Crystal  Space group  Case  Functional  Remark  Result  observed
Sc2Ni2Sn (100)  P4/mbm, no. 127  7.1 Å thick layer  r²SCAN  doubtful: it includes the strain energy of another functional's geometry  surface energy 1.55 J/m2  -
Ge2SiC (11-20)  R3m, no. 160  3.5 Å thick layer  PBE+D3(BJ)  -  calculated band gap 0.71 eV  -
AlVO4 (100)  I-4m2, no. 119  3.7 Å thick layer  DFT-LDA  -  electron affinity 5.38 eV  -
Pb3Sn3S3Te2Se  Cm, no. 8  -  GGA-PBEsol  -  bulk modulus 47 GPa  -
InAlN2  P3m1  neutral N vacancy (site 1 of 8), 48-atom cell  GGA-PBE  -  mean outward shift of the defect site's first shell of neighbours 0.106 Å; largest shift of a host atom 0.169 Å  -
Sn3S2Se  P-3m1  neutral Se interstitial, 24-atom cell, from the pure elements  GGA-PBE  doubtful: it includes the strain energy of another functional's geometry  formation energy 3.54 eV  -
MnFe2  P-3m1, no. 164  -  GGA-PBEsol  -  formation energy 0.06 eV/atom  -
TaNb3S4Se4  P3m1, no. 156  -  PBE+D3(BJ)  doubtful  density of states within about 0.4 eV of the Fermi level 0.680 states/eV per atom  -
In5Ga2AlSb8  Amm2, no. 38  Mg_Ga, sublattice concentration 1/4  PBE+D3  doubtful: it includes the strain energy of another functional's geometry  substitution energy 0.12 eV  -
Cs4Sn3PbI12  Pm, no. 6  -  PET-OMat-S (machine-learned potential)  -  bulk modulus 9 GPa  -
Bi3SbPO4Cl  Cm, no. 8  -  MACE-MPA-0 (machine-learned potential)  -  volume 20.1 Å³/atom  -
ZrSiO4  P2, no. 3  -  GGA-PBEsol  -  static dielectric constant 6.6  ZrSiO4 (tetragonal, I41/amd): static permittivity 12
In2AlPAs2  P3m1  Pb substituting for In (next to 1 As and 3 P), 1 in 8  GGA-PBE  -  substitution energy 1.28 eV  -
SnGeBi4Te8  Cm  -  PBE+D3(BJ)  -  lattice constant a 27.63 Å; lattice constant b 4.355 Å; lattice constant c 7.553 Å; density 7.517 g/cm³; mean distance to the nearest neighbour 3.028 Å; β of the conventional cell 95.29 °  -
Ag  -  film, in (0001) orientation,, thickness of about 12 Å, with substitution of the outermost Ag by Au  GGA-PBEsol  -  density of states within about 0.2 eV of the Fermi level 0.296 states/eV per atom  -
hcp Cu (0001)  -  6.2 Å thick layer  revPBE  -  surface energy 1.19 J/m2  Cu (Fm-3m): mean surface energy 1.65 J/m²
Li2ZnGe (110)  F-43m, no. 216  4.3 Å thick layer  GGA-PBEsol  -  surface energy 0.68 J/m2  -
GaNO4  I-4  Cd substituting for Ga, 1 in 4  GGA-PBEsol  -  net spin moment of the cell 1 μB; largest spin moment on one atom 0.111 μB  -
rutile-type ZrO2 (001)  -  9.7 Å thick layer  GGA-PBE  -  electron affinity 2.02 eV  ZrO2 (phase not stated): electron affinity 2.5 eV
In2AlAs2Sb  Imm2  (100) surface, 6.4 Å film  DFT-LDA  doubtful: the gap is so narrow that the bands may be crossed or inverted  calculated band gap 0.12 eV  -
Zn5S3Se2 (11-20)  R3m, no. 160  5.8 Å thick layer  DFT-LDA  -  calculated band gap 2.75 eV  -
WMo3S8  Pmm2, no. 25  -  r²SCAN+rVV10  -  calculated widest gap near the Fermi level 0.969 eV; calculated gap between filled and empty levels 0.969 eV  -
ScSbS2Te  -  sheet  GGA-PBE  doubtful  ionization potential 6.02 eV  -
Al2BAs3  P3m1  neutral Al vacancy (site 2 of 2), 24-atom cell  GGA-PBE  -  mean outward shift of the defect site's first shell of neighbours -0.208 Å; largest shift of a host atom 0.286 Å  -